{"formula": "C₁₈H₆Br₂Cl₆N", "sg": "P1̄, no. 2", "xc": "r2SCAN+rVV10", "formation energy [eV/atom]": 0.04}